{"compound": "ruthenium monosilicide (RuSi)", "space_group": "Fm-3m", "method": "RPA@r2SCAN", "relative energy vs. the P4/nmm polymorph [meV per atom]": 560.5}
{"compound": "CoNi", "space_group": "C2/m", "method": "PBEsol+SOC", "remark": "doubtful: it includes the strain energy of another functional's geometry", "relative energy vs. the P4/nmm polymorph [meV per atom]": 8.59}
{"compound": "Ca3Y", "space_group": "P4/mmm", "method": "optB88-vdW", "remark": "doubtful: it includes the strain energy of another functional's geometry", "relative energy vs. the P4/nmm polymorph [meV per atom]": 57.42}
{"compound": "vanadium oxyphosphate (VPO5)", "space_group": "P4/nmm", "system": "initialized in the P4/n phase", "method": "RPA@r2SCAN", "relative energy vs. the P4/nmm polymorph [meV per atom]": -0.35}